Crystal; Space group; Theory; Theoretical smallest direct gap [eV]
Mg₅Hg₂S₆Se; Imm2, #44; PBEsol; 0.882